First-principles data

* fluorinated (-111)-oriented slab of monoclinic HfO2 with 18.3 × 10¹⁴ fluorine atoms per cm², reaction Hf* + 4 F* + HCl(g) → Hf vacancy + HfF3Cl(g) + HF(g) at a top Hf atom (originally bonded to 6 F; already out on the surface, 6.3 Å from its lattice site), on a reconstructed surface, cell area 1.31 nm²: HSE06-D3(BJ)//r2SCAN+rVV10 (remark: r2SCAN+rVV10 missed its lab check on which materials etch; the surface has many rebuilt forms, and lower ones may exist; the surface is metastable, as it has a lower form) energy of the overall reaction per atom removed 2.58 eV
* fluorinated α-Al2O3(0001) with 15.3 F/nm², reaction Al* + 3 F* + 3 NH3(g) → Al vacancy + Al(NH2)3(g) + 3 HF(g) at a top Al atom (originally bonded to 3 O and 3 F), in-plane supercell area: 1.37 nm2: ωB97M-V//r2SCAN+rVV10 (remark: r2SCAN+rVV10 missed its lab check on which materials etch) energy of the overall reaction per atom removed 7.60 eV
* GaF3(01-12) at its fivefold site, reaction Ga* + 3 F* + 2 C2H6(g) → Ga vacancy + GaF(C2H5)2(g) + 2 HF(g) at a top Ga atom (originally bonded to 5 F), in-plane supercell area: 2.01 nm2: rev-vdW-DF2//r2SCAN+rVV10 (remark: r2SCAN+rVV10 missed its lab check on which materials etch) energy of the overall reaction per atom removed 5.32 eV
* α-AlF3(11-20), reaction Al* + 3 F* + 3 Ga(NMe2)3(g) → Al vacancy + Al(NMe2)3(g) + 3 GaF(NMe2)2(g) at a top Al atom (originally bonded to 5 F), 1.39 nm² cell: rev-vdW-DF2//r2SCAN+rVV10 (remark: r2SCAN+rVV10 missed its lab check on which materials etch) energy of the overall reaction per atom removed 4.47 eV
* MgF2 in its bulk form [P42/mnm], etch reaction MgF2(s) + 2 CH3SH(g) → Mg(SCH3)2(g) + 2 HF(g): rev-vdW-DF2//r2SCAN+rVV10 (remark: only r2SCAN+rVV10 has a lab check's verdict) energy of the overall reaction per atom removed 5.25 eV
* ZrF4 in its bulk form [C2/c], etch reaction ZrF4(s) + 3 H2O(g) → ZrF(OH)3(g) + 3 HF(g): r2SCAN+rVV10 energy of the overall reaction per atom removed 4.30 eV
* six-coordinated surface site of ScF3(100), reaction Sc* + 3 F* + Ga(NMe2)3(g) → Sc vacancy + ScF2(NMe2)(g) + GaF(NMe2)2(g) at a top Sc atom (originally bonded to 6 F), in-plane supercell area: 1.62 nm2: ωB97M-V//r2SCAN+rVV10 (remark: r2SCAN+rVV10 missed its lab check on which materials etch; includes a rearrangement of the surface; the vacancy's form may be peculiar to r2SCAN+rVV10) energy of the overall reaction per atom removed 5.14 eV
* CuCl in its bulk form [F-43m], etch reaction CuCl(s) + Hacac(g) → Cu(acac)(g) + HCl(g): r2SCAN+rVV10 energy of the overall reaction per atom removed 2.73 eV